[r2SCAN + Landauer transport] Mo/F/Mo sandwich with bcc (001) leads and an F coverage of 6.7 atoms/nm², bottom-to-top order, close-packed directions parallel (remark: this method missed its lab check on sharp joins of pure metals; an idealized interface; a lower electronic state may exist; it has moments that may be an artifact): specific resistance = 1.19 fΩ m², mean electron reflection probability = 59.6 %, Landauer conductance per area = 0.5019 ×10¹⁵ S/m²
[optB86b-vdW on r2SCAN geometries] AlRu (#221), Ga diffusing by the vacancy mechanism, substitutional on the Al site, paired with an Al vacancy, chemical potentials limited by the elemental phases or spontaneous vacancy formation, competing compounds neglected (remark: the same calculation in r2SCAN missed its lab check; a structure wasn't relaxed in its final electronic state; an upper bound; the vacancy wasn't relaxed in its final electronic state; diffusion in real samples may be far faster): activation energy of diffusion with equilibrium vacancies (Ru-rich) = 5.34 eV, activation energy of diffusion with equilibrium vacancies (Al-rich) = 6.60 eV
[RPBE//rev-vdW-DF2] reaction 1/2 [NiCl2]2(g) + 5 SiH2Cl2(g) → NiSi(s) + 4 SiHCl3(g) + 3 H2(g) (remark: this method missed its lab check, putting depositions too far uphill): electronic reaction energy = -3.01 eV, reaction free energy with each gas at 1 bar (200 °C) = -3.42 eV, reaction free energy with each gas at 1 bar (300 °C) = -3.48 eV, reaction free energy with each gas at 1 bar (400 °C) = -3.56 eV
[DFT-PBEsol] polar orthorhombic (Pca21) HfO2 with Eu on 18.8% of the cation sites and compensating vacancies on 4.69% of the O sites, stress-free, one quasi-random Hf26Eu6O61 cell (remark: not checked against measurements; the polar phase is strongly distorted; a more distorted form of the stress-free polar phase is lower): lattice constant a = 5.227 Å, lattice constant b = 5.125 Å, lattice constant c = 5.150 Å
[G0W0@ωB97X-D3(BJ)//ωB97X-D3(BJ)] gaseous CCl2Br2, name: dibromodichloromethane (remark: not checked against measurements): binding energy of occupied level 9 (counted from the highest, with levels of like energy grouped) = 20.1 eV, binding energy of occupied level 10 (counted from the highest, with levels of like energy grouped) = 25.3 eV, binding energy of occupied level 11 (counted from the highest, with levels of like energy grouped) = 26.1 eV, binding energy of occupied level 12 (counted from the highest, with levels of like energy grouped) = 29.0 eV
[HSE06 ΔSCF on r2SCAN+rVV10 geometries] bare GaAs (110) substrate, O atom (bonded to H and C) of intact adsorbed HCOOH, surface concentration Γ = 0.74 nm⁻² (remark: not checked against measurements; less sure, as electrons probably drifted into a level that the hole pulls down): core-level O 1s binding-energy shift (relative to O bonded to H and C in gaseous HCOOH) = -1.56 eV
[DFT-r2SCAN] alpha-quartz SiO2 (P3221), C on O's site next to interstitial Li, charge -1 (remark: such values missed their lab check): initial-state Si 2p binding-energy shift from the perfect crystal (one atom 3.4 Å from the defect's centre) = -1.73 eV, initial-state Si 2p binding-energy shift from the perfect crystal (one atom 3.7 Å from the defect's centre) = -1.71 eV, initial-state Si 2p binding-energy shift from the perfect crystal (one atom 4.0 Å from the defect's centre) = -2.09 eV, initial-state O 1s binding-energy shift from the perfect crystal (one atom 4.0 Å from the defect's centre) = -1.10 eV, initial-state O 1s binding-energy shift from the perfect crystal (one atom 4.3 Å from the defect's centre, the lower in value of 2 sorts there) = -1.19 eV, initial-state O 1s binding-energy shift from the perfect crystal (mean over 2 atoms 4.3 Å from the defect's centre, the higher in value of 2 sorts there) = 0.04 eV
[DFT-r2SCAN] Zn segregated at the Σ9 (114)[1-10] symmetric tilt grain boundary in fcc Cu, one solute per 1.08 nm² of GB, occupying the most loosely packed Cu site (remark: this method missed its lab check): segregation energy from a substitutional site in bulk Cu (negative if bound) = -0.08 eV
[rev-vdW-DF2] (10-10) surface of β-Si3N4 bearing 4.5 NH2 and 4.5 NH per square nanometer, band of the antisymmetric N-H stretch of NH2 bonded to Si (2 modes per cell) at the reacting site after the step N-H* + HfCl4 → N-HfCl3* + HCl, cell area 1.3 nm² (remark: not checked against measurements; the product may have lower forms): infrared intensity (per cell, field normal to the surface) = 0.0 km/mol
[DFT-PBEsol] fcc Rh Σ11 (113)[1-10] symmetric tilt grain boundary containing Nb solute, 1 solute atom per 0.84 nm² (remark: only its sign in r2SCAN was checked against measurements): Rice-Wang change in the work of separation per solute atom (negative if embrittling) (solute at its most stable site on either fracture surface) = -0.03 eV
[rev-vdW-DF2//r2SCAN+rVV10] α-AlF3(01-12) with an added AlF3 monomer, ligand transfer F* + Al(NMe2)3 → NMe2* + AlF(NMe2)2, which hands NMe2 to the added Al atom (originally bonded to 5 F), 1.92 nm² surface cell (remark: r2SCAN+rVV10 missed its lab check on barriers; a lower path may exist; no saddle was found; the barrier may be largely the molecule's release from another site; the product has a lower form): activation barrier (from the adsorbed state) = 2.42 eV
[r2SCAN on r2SCAN+rVV10 geometries] chlorinated rutile TiO2(110), with 2.6 terminal Cl and 2.6 bridging Cl per nm², Ru atom (bonded to 4 O) of intact adsorbed RuO4, coverage 0.87 per nm² (remark: less sure, as electrons probably drifted into a level that the hole pulls down): Bader charge of Ru (with the core hole, counting its charge) = 1.68 e, adsorbate's gain of Bader electrons with the core hole (which overstates the charge transfer) = 0.82
[TASK on r2SCAN geometries] ZnSe (F-43m) with Cl on 1.56% of the Se sites (3.4×10²⁰ cm⁻³), periodic array of neutral dopants, at the undoped r2SCAN lattice, no spin-orbit coupling (remark: not checked against measurements): Fermi level above the conduction band edge (undoped host with as many electrons in rigid bands) = 0.766 eV, density of states at the Fermi level (undoped host with as many electrons in rigid bands) = 9.4e+20 per eV per cm³
[DFT-r2SCAN] Al3Ru2 (#139), one C atom captured by the Ru monovacancy (remark: not checked against measurements): log10 of the vacancies per host atom needed to trap half of the C (100 °C) = -8.8, log10 of the vacancies per host atom needed to trap half of the C (400 °C) = -5.1, log10 of the vacancies per host atom needed to trap half of the C (800 °C) = -3.4
[r2SCAN+rVV10] one Si atom on defective freestanding ML 1H-WS2 (single S vacancy in the top plane) (remark: bonds of the sheet break open; the atom probably desorbs more easily than it passes; assumes that the spin changes freely): zero-point correction to the barrier to pass through the sheet from where it lands (from above) = 0.01 eV
[DFT-r2SCAN] a-Ga-Zn-O (cation ratio Ga:Zn = 1:5), O atom (bonded to 4 Zn; 3.72 Å from the defect) at an O vacancy holding one H (charge -1; as H on metal; the missing O was bonded to 1 Ga and 3 Zn; nearest metals Ga at 1.7 Å, Zn at 1.8 Å, Zn at 2.3 Å, Zn at 2.6 Å and Zn at 3.1 Å) (remark: not checked against measurements; a learned potential made the glass; it may ionize in a larger cell; metals trap two of the electrons, and in HSE06 such forms are almost never as stable as charge +1; without the cell's charged background, about 0.2 eV higher per unit of positive charge; with the core hole its sign may differ): initial-state O 1s binding-energy shift (relative to its element's mean in the defect-free film) = -0.17 eV, initial-state O 1s binding-energy shift (relative to the same atom without the defect) = -0.06 eV